NH3-aided Si-O hydrolysis step of Si(OH)2-O within the SiO2-model ring Si(OH)2O(SiH2O)3, in water, 3 further explicit waters, etchant at 1 mol/L, associative path / r2SCAN-D4/SMD//B3LYP-D4 (remark: this method missed its lab check) / Gibbs energy of the reactant complex relative to the separated reactants (25 °C) 0.8 kJ/mol / Gibbs energy of the first transition state relative to the separated reactants (Si-O forms and H transfer, 25 °C) 40.4 kJ/mol / Gibbs energy of the intermediate relative to the separated reactants (adduct, 25 °C) 32.4 kJ/mol / Gibbs energy of the second transition state relative to the separated reactants (Si-O breaks, 25 °C) 54.2 kJ/mol / Gibbs energy of the product complex relative to the separated reactants (25 °C) -3.5 kJ/mol
Ta2N [P-31m], In diffusion by exchange with a vacancy, on Ta's site, paired with a vacancy of Ta, rich limits set by the pure elements or spontaneous vacancies, ignoring other compounds / optB86b-vdW on r2SCAN geometries (remark: the same calculation in r2SCAN missed its lab check; diffusion in real samples may be far faster) / activation energy of diffusion with equilibrium vacancies (Ta-rich) 6.08 eV / activation energy of diffusion with equilibrium vacancies (N-rich) 4.53 eV
hydroxylated hexagonal La2O3(0001), with 10.0 OH per nm², reaction O-H* + O-AlCl2* → (O)2AlCl* + HCl (later ligand exchange; following O-H* + AlCl3 → O-AlCl2* + HCl; the grafted Al is bonded to one O and one OH of the surface), 1.20 nm² cell / r2SCAN+rVV10 (remark: this method missed its lab check on barriers; the initial surface has a lower form; the products lie above the transition state; the saddle covers only part of the step) / activation barrier 0.26 eV
initially bare Mo(110), then modified (added S: 10.7 per nm²), recoil ejection of S from the surface, kick along the outward normal to the S atom, which has 3 S-Mo bonds to the surface and is outermost, 0.84 nm² cell at 0 K / r2SCAN meta-GGA / mean length of its S-Mo bonds to the surface (before the kick) 2.38 Å / Bader charge of the kicked S (before the kick) -0.55 e / mean Bader charge of the Mo bonded to it (before the kick) 0.53 e
cubic Y2O3 [Ia-3], vacancy of O next to a vacancy of Y, charge 0, spin 1/2, on the Y site with 6 O at a mean 2.28 Å, about C1 symmetry, nucleus: Y with 6 O at 2.12 to 2.39 Å, 2.39 Å from the atom with the most spin / r2SCAN on HSE06 geometries (remark: this charge is never the stable one; the isotropic part lacks core polarization) / isotropic ⁸⁹Y hyperfine coupling a 5.72 MHz / axial ⁸⁹Y hyperfine coupling b (A∥ = a + 2b) 0.29 MHz
wurtzite AlN [P63mc], Hg-on-Al substitution (Hg_Al), charge +1, spin 1, about Cs symmetry, nucleus: Al with 4 N at 1.87 to 1.92 Å, 1.92 Å from the atom with the most spin / HSE06 hybrid DFT (remark: the isotropic part lacks core polarization) / principal ²⁷Al hyperfine value (smallest in size) -8.35 MHz / principal ²⁷Al hyperfine value (middle in size) -9.91 MHz / principal ²⁷Al hyperfine value (largest in size) -10.0 MHz
Al impurity at the Σ9 (114)[1-10] symmetric tilt grain boundary in body-centered cubic W, substituting on the most open W site, one solute atom per 0.85 nm² / r2SCAN meta-GGA (remark: this method missed its lab check) / segregation energy from a substitutional site in bulk W (negative if bound) -0.37 eV
Co substituting for Si at the Σ9 (221)[1-10] symmetric tilt grain boundary in fluorite CoSi2, 0.79 solute atoms per nm² / r2SCAN + Landauer transport (remark: this method missed its lab check on pure metals' clean boundaries; a lower, rearranged form isn't counted; what a magnetic solute adds depends strongly on the functional; the functionals differ on the solute's moment; may not be converged) / specific resistance of one spin channel alone (spin up) 4.97 fΩ m² / specific resistance of one spin channel alone (spin down) 6.19 fΩ m²
Sn-N bond breaking by aqueous HCl etchant on surface-oxidized Sn nitride (surface cluster model Sn(OH)3-NHSn(OH)3), 3 further explicit waters, etchant at 1 mol/L, its parts already together, a path on which the metal first binds the new group / ωB97M-V/C-PCM//B3LYP-D4 (remark: this method missed its lab check; includes the metal's uptake of water; the metal may hold too few waters; forms with a further bridge, which can be much lower, were left out) / Gibbs energy of the intermediate relative to the separated reactants (with the bond whole and a new group other than water on the metal, 25 °C) -159.5 kJ/mol / Gibbs energy of the product complex relative to the separated reactants (25 °C) -176.2 kJ/mol
gas-phase dissociative electron attachment e⁻ + PdCl2(cod) → PdCl2⁻ + cod, cod: 1,5-cyclooctadiene / PBE0-D3(BJ)//ωB97X-D3(BJ) (remark: not checked against measurements) / thermochemical threshold energy at 0 K -1.22 eV
substrate-free film of 3 cation layers cut parallel to (0001) from a wurtzite-type GaN crystal (P63mc), 2×2 cell, with 3 × (OH⁻ added on the positive face and H⁺ added on the negative face) per 35 Å² cell / one-shot HSE06 on r2SCAN+rVV10 orbitals and geometries (remark: not checked against measurements; sensitive to the arrangement of H; the k-mesh can miss a band edge) / ionisation energy (polarization's positive face) 5.62 eV / electron affinity (polarization's positive face) 2.50 eV
bixbyite In2O3, Au-on-In substitution (Au_In), on the In site with 6 O neighbours at a mean 2.18 Å, net spin 0 μB at charge +2 and 1 μB at charge +1 / HSE06 + one-dimensional multiphonon theory (remark: one charge is never the lowest (negative U); the carrier changes its orbital on the way; from an extrapolated curve; other routes probably dominate; such values missed their lab check badly, and real capture can be far faster) / direct multiphonon capture cross-section at 300 K (electron capture at charge +2) 7.9e-15 cm² / direct multiphonon capture cross-section at 150 K (electron capture at charge +2) 1.8e-14 cm² / direct multiphonon capture cross-section at 450 K (electron capture at charge +2) 4.7e-15 cm² / direct multiphonon capture coefficient at 300 K (electron capture at charge +2) 2e-07 cm³/s / activation energy of the capture cross-section near 300 K (electron capture at charge +2) -0.03 eV
zinc-blende GaAs [F-43m], Si on Ga's site next to interstitial H, in its lowest form at each charge / HSE06 hybrid DFT / relaxation volume (charge 0) -1.5 Å³ / slope of the formation energy with tensile biaxial strain in the (001) plane (charge 0) 8 meV/% / slope of the formation energy with tensile strain under uniaxial stress along [110] (charge 0, minimum over orientations) 1 meV/% / slope of the formation energy with tensile strain under uniaxial stress along [110] (charge 0, maximum over orientations) 6 meV/%
ordered GeSe0.75S0.25 [P-1], Sn-on-Se substitution (Sn_Se), an ordered alloy, on the 2i site with 3 Ge neighbours at a mean 2.57 Å / G0W0 from r2SCAN + r2SCAN+rVV10 relaxation energies (remark: a charge may not be stable; not converged with the cell's size; not checked against measurements) / transition level above valence band (+4/+2) 0.25 eV
rhombohedral LaAlO3 [R-3c], Bi on Al's site, charge +2 / r2SCAN meta-GGA (remark: such values missed their lab check) / initial-state O 1s binding-energy shift from the perfect crystal (mean over 6 atoms 2.0 Å from the defect's centre) 1.34 eV
gaseous InH2(PH3), name: dihydrido(phosphine)indium / binary-encounter-Bethe (BEB) theory on Hartree-Fock orbitals with an ωB97M-V threshold (remark: this method missed its lab check) / peak total electron-impact ionization cross section 10.1 Å²